[DFT (LDA)] Mg2Zn4Sb3As (space group Cm, No. 8) (remark: doubtful: it includes the strain energy of another functional's geometry): energy of mixing from MgZn2As2 and MgZn2Sb2 in the P-3m1 structure = 14.09 meV/atom